Calculated properties

formula, symmetry, case, theory, remark, result
"monoclinic HfO2, space group P21/c, doped with aluminum (6.25% of cation sites) and containing 1.56% compensating oxygen vacancies", -, "zero external stress, random alloy modelled by one Hf30Al2O63 SQS", r2SCAN+rVV10, not checked against measurements, polycrystalline bulk modulus in the Hill approximation 198 GPa; polycrystalline shear modulus in the Hill approximation 96 GPa
otherwise H-terminated Si(110), -, "reaction Cl* + H* → HCl(g) (recombinative desorption) at two top atoms that surface each other across a trough (Si-Cl and Si-H), periodic surface cell, 1.25 nm²", HSE06-D3(BJ)//r2SCAN+rVV10, not checked against measurements, "ΔE to the non-interacting products (reaction energy) 3.13 eV; ΔE_r to the adsorbed product state, prior to desorption 2.86 eV; desorption energy of the gas-phase product 0.27 eV"
β-silicon nitride, -, "zinc atom occupying a silicon lattice site, M_tot = 2 μ_B at q = 0, M_tot = 1 μ_B at q = -1", r2SCAN + one-dimensional multiphonon theory with HSE06 coupling, "from an extrapolated curve; near or past the s-wave limit, so it only shows fast capture; such values missed their lab check badly, and real capture can be far faster", σ_p(T = 300 K) for direct multiphonon capture of a hole at a defect of charge -1 6.2e-13 cm²
IGZO, P2/m, "oxygen–gallium divacancy (V(O)–V(Ga)), ordered cations, at the O site with nearest neighbours 2 Ga + 2 Zn (d_avg = 1.99 Å), spin moment 1 μB in the 0 charge state and 0 μB in the -1 charge state", r2SCAN + one-dimensional multiphonon theory with HSE06 coupling, "such values missed their lab check badly, and real capture can be far faster", "direct non-radiative multiphonon capture cross-section for electrons at 300 K, defect initially in charge state 0 3.9e-20 cm²"
"Ne–Cr pair (neutral atoms, isolated)", -, "lowest state found, head-on (180° c.m. scattering), c.m. energies", scalar-relativistic CCSD(T), not checked against measurements, r_min at 1000 eV 0.402 Å; r_min at 3000 eV 0.2507 Å
"aqueous conversion of [WO2(OH)2(H2O)2] (distorted octahedral, singlet) to [WO2(OH)2] (tetrahedral, singlet)", -, atom balance closed with H2O(liq), PBE0-D3(BJ)/SMD//B3LYP-D4 with no outer waters, not checked against measurements, standard ΔG at 25 °C -4.5 kJ mol⁻¹
oxygen-deficient Mg-doped rutile TiO2 (1 Ti-site Mg and 1 O vacancy in 8 f.u.), -, "film orientation: (101), in-plane lattice: clamped to RuO2, space group: P1, configuration: lowest in energy found, axes: ideal rutile cell", GGA-PBEsol, not checked against measurements; for one orientation of the dopants, a-axis lattice constant 4.619 Å; b-axis length 4.467 Å; c 2.992 Å; V_f.u. 30.84 Å³; maximum angular distortion of the unit cell from 90° 1.7 degrees
the reaction Zn(Me-amd)(C2H5)* → Zn(Me-amd)* + C2H5* on Ir(111), -, "Me-amd: N,N'-dimethylacetamidinate", r2SCAN+rVV10//rev-vdW-DF2, the same calculation in rev-vdW-DF2 missed its lab check; an earlier saddle may be higher, activation energy from the adsorbed reactant 0.21 eV; E_TS − E(gas-phase reactant) -3.41 eV
gas-phase dissociative electron attachment e⁻ + CF3COMe → CF3C(O)CH2⁻ + H, -, "parent molecule: 1,1,1-trifluoroacetone", PBE0-D3(BJ)//ωB97X-D3(BJ), not checked against measurements, thermochemical threshold E_th(0 K) 1.45 eV
CH4 adsorbed on Co/Si-terminated CoSi2(110), -, -, r2SCAN+rVV10//rev-vdW-DF2, the same calculation in rev-vdW-DF2 missed its lab check on binding energies, "G_ads (harmonic), 10 Pa, 200 °C 0.61 eV; G_ads (harmonic), 10 Pa, 300 °C 0.76 eV; G_ads (harmonic), 10 Pa, 400 °C 0.91 eV"
gaseous MoCl2(CO)2, -, name: dicarbonyldichloromolybdenum, ωB97M-V//ωB97X-D3(BJ), not checked against measurements, vertical IE 8.74 eV; adiabatic ionization potential 8.30 eV; E(neutral) − E(anion) with both at the neutral equilibrium geometry 2.33 eV; adiabatic electron affinity 2.74 eV; VDE of the anion 3.20 eV
the gas-phase dissociative ionization e⁻ + SiCl2(NMe2)2 → SiCl(NMe2)2⁺ + Cl + 2 e⁻, -, -, PBE0-D3(BJ)//ωB97X-D3(BJ), not checked against measurements, thermochemical threshold E_th(0 K) 10.68 eV
gaseous TaO(OMe)3⁺, -, "doublet, cation of: trimethoxooxotantalum", ωB97X-D3(BJ), -, zero point energy (ZPE) 3.493 eV
gas-phase ion-pair formation e⁻ + BMe2(NEtMe) → BMe2⁻ + NEtMe⁺ (rearranged) + e⁻, -, -, CCSD(T)//ωB97X-D3(BJ), not checked against measurements, thermochemical threshold E_th(0 K) 10.37 eV
gaseous Cr(OAc)3, -, -, ωB97M-V//PBE0-D3(BJ), -, spin multiplicity of the ground state 4
monoclinic hafnium oxide, P2_1/c, "nitrogen–silicon defect pair (N(i)–Si(Hf)), charge 0, spin 1/2, about C1 symmetry, nucleus: Hf with 6 O at 2.03 to 2.21 Å and 1 N at 2.32 Å, 2.32 Å from the atom with the most spin", r2SCAN on HSE06 geometries, this charge is never the stable one, Voronoi atomic spin population ρ -0.002 electrons
"F–Ir pair (neutral atoms, isolated)", -, "lowest state found, φ defined by V(r) = (Z_1Z_2e²/4πε_0r)φ(r)", scalar-relativistic r2SCAN, not checked against measurements, φ(r = 0.5 Å) 0.0512; φ(r = 0.6 Å) 0.0331; φ(r = 0.7 Å) 0.0214
pristine copper (111) substrate, -, "C atom (in C6H15InN; bonded to 2 H, C and In) of reacted (3-dimethylaminopropyl)dimethylindium (split into C6H15InN (on Cu) and CH3 (on Cu)), at a coverage of 1.14/nm²", PBEsol ΔSCF on r2SCAN+rVV10 geometries, "its lab check passed, but had no case like this; other products may be lower", BE(C 1s) relative to the Fermi edge with single-line experimental calibration 283.73 eV
α-cristobalite SiO2(101) with 4.9 × 10¹⁴ NH2 groups per cm², -, "reaction N-H* + Zr(NMe2)4 → N-Zr(NMe2)3* + HNMe2 (first ligand exchange), periodic surface cell, 1.63 nm²", rev-vdW-DF2//r2SCAN+rVV10, "r2SCAN+rVV10 missed its lab check on barriers; the surface is metastable, as it has a lower form", "activation barrier from the adsorbed state 0.45 eV; E_TS − E(separated reactants) -0.37 eV; reverse barrier from the adsorbed products 0.82 eV; energetic span δE, max(E_j − E_i) with state j after state i, desorption included 0.93 eV"
gas-phase ion-pair dissociation e⁻ + MoBr2(CO) → MoBr(CO)⁺ + Br⁻ + e⁻, -, -, r2SCAN-D4//ωB97X-D3(BJ), not checked against measurements, thermochemical threshold E_th(0 K) 7.80 eV
amorphous In-Ga-Zn oxide (In:Ga:Zn = 5:1:3), -, "O atom (bonded to 2 In and 1 Ga; 3.88 Å from the defect) at interstitial H (charge +1; as a hydroxyl; nearest metals In at 2.5 Å, In at 2.5 Å, In at 3.0 Å, In at 3.0 Å and In at 3.0 Å)", r²SCAN, "not checked against measurements; a learned potential made the glass; without the cell's charged background, about 0.2 eV higher per unit of positive charge; with the core hole its sign may differ", "ΔE_B(O 1s, initial state) with respect to the pristine-film O average -0.52 eV; initial-state chemical shift of the O 1s XPS binding energy from the same atom's defect-free value 0.05 eV"
isolated neutral N–N atom pair, -, "lowest electronic state found, relative to the separated-atom limit", scalar-relativistic LDA, not checked against measurements, V(r = 0.6 Å) 61.02 eV; V(r = 0.7 Å) 22.02 eV; V(r = 0.8 Å) 2.328 eV; V(r = 0.9 Å) -6.991 eV; V(r = 1 Å) -10.76 eV
the gas-phase ligand exchange Al(CH3)2Cl + Si2H6 → AlH(CH3)2 + SiH3SiH2Cl, -, -, transition-state theory with Eckart tunneling on PW6B95-D3(BJ)//ωB97X-D3(BJ), not checked against measurements, common logarithm of the high-pressure limiting rate coefficient in cm³ molecule⁻¹ s⁻¹ at 100 °C -24.7; common logarithm of the high-pressure limiting rate coefficient in cm³ molecule⁻¹ s⁻¹ at 200 °C -22.5; common logarithm of the high-pressure limiting rate coefficient in cm³ molecule⁻¹ s⁻¹ at 300 °C -21.1; common logarithm of the high-pressure limiting rate coefficient in cm³ molecule⁻¹ s⁻¹ at 400 °C -20.1
wurtzite GaN, P63mc, "Fe on Ga's site next to a vacancy of Ga, charge -2, spin 3, about C1 symmetry, nucleus: N with 1 Fe at 1.84 Å and 2 Ga at 1.86 to 1.87 Å, 1.84 Å from the atom with the most spin", PBEsol on HSE06 geometries, not a gapped ground state in this method, isotropic hyperfine parameter A_iso of ¹⁴N 5.07 MHz; nitrogen-14 anisotropic hyperfine parameter (A∥ − a)/2 1.13 MHz; Voronoi atomic spin population ρ 0.394 electrons
"AlN(0001) with 75% of the surface Al atoms terminated by NH2 and 25% by NH3, after adsorption of 1.0 HF/nm²", -, "removal of one surface atom as NH3(g), 1.00 nm^2 surface supercell", RPBE//r2SCAN+rVV10, not checked against measurements; an upper bound; the polar slab has an unscreened field, "lowest-energy removal cost among the sites examined, any ligands taken off the surface 0.02 eV"
Al2O3, R-3c, "corundum-type structure, in shear on (0001) along [2-1-10], other stresses relaxed", GGA-PBEsol, -, true (Cauchy) shear stress when sheared by 1.4% 1.96 GPa; true (Cauchy) shear stress when sheared by 3.5% 4.86 GPa; true (Cauchy) shear stress when sheared by 7% 9.47 GPa; true (Cauchy) shear stress when sheared by 10.5% 13.6 GPa; true (Cauchy) shear stress when sheared by 14% 16.8 GPa; true (Cauchy) shear stress when sheared by 17.5% 18.7 GPa
gas-phase ion-pair dissociation e⁻ + SiBr4 → SiBr3⁺ + Br⁻ + e⁻, -, -, ωB97M-V//ωB97X-D3(BJ), not checked against measurements, thermochemical threshold E_th(0 K) 8.06 eV
first intermediate in the aqueous cleavage of the B-N bond of B(OH)2-NHB(NH2)2 (a cluster model of boron nitride) by HF with H3O⁺, -, "3 further explicit waters, etchant at 1 mol/L, its parts already together, associative path; at this point: adduct", B3LYP-D4/C-PCM, -, B-N bond distance (bond to the leaving group) 1.509 Å; B–F distance to the incoming group 1.449 Å; bond angle between the newly attached and departing groups 112 degrees
gas-phase reaction Bi(OSiMe3)3 → Bi(OSiMe3)2 + OSiMe3, -, -, PBE0-D3(BJ), not checked against measurements, "bond dissociation enthalpy at 298 K 341.6 kJ mol⁻¹; ΔS(298 K, 1 bar) for the reaction 206 J/(mol K)"
bare hexagonal La2O3(0001), -, "surface O atom (bonded to 4 La; 1.1 Å below the adsorbate-free surface's top heavy atom) beside reacted acetic acid (split into C2H3O2 (on La) and H (on O)), coverage 0.83 per nm²", r2SCAN on r2SCAN+rVV10 geometries, other products may be lower, net Bader charge of the oxygen atom in the ground state -1.34 e
formation of SiH(CH3)2(N(CH3)2) and AlH2(CH3) by gas-phase ligand metathesis of Si(CH3)3(N(CH3)2) with AlH3, -, -, ωB97X-D3(BJ), -, S(TS) − S(separated reactants) at 298 K and 1 bar on the singlet spin surface -194.1 J/(mol K); zero-point energy correction to the activation enthalpy from separated reactants (singlet pathway) 17.8 kJ mol⁻¹
interstitial O2 in amorphous In-Zn-O (In:Zn = 1:5), -, -, r²SCAN, "a learned potential made the glass; not checked against measurements, and a related check on crystals missed; the sites that gave a value needn't be typical", SD of ε(0/-2) over sites next to voids 0.27 eV; SD of ε(0/-1) over sites next to voids 0.31 eV